Computed values

In experiments on unstrained BN (hexagonal, P63/mmc), the band gap is 6.0 eV. rVV10 gives h-boron nitride (space group P63/mmc, No. 194) (under uniaxial strain of +1.5% in the [1-100] direction) a computed electronic band gap of 3.50 eV. PBE+D3(BJ) gives CuSnO2 (space group P4/nmm, No. 129) a volume per atom of 14.4 Å³ per atom. DFT-LDA predicts that InCuS (space group Cmme, No. 67) has a formation energy of -0.03 eV/atom. PET-OMat-S (machine-learned potential) predicts that Cu6S2HCl (space group C2, No. 5) (remark: without LO-TO splitting) has a highest optical phonon frequency at Γ of 1225 cm⁻¹.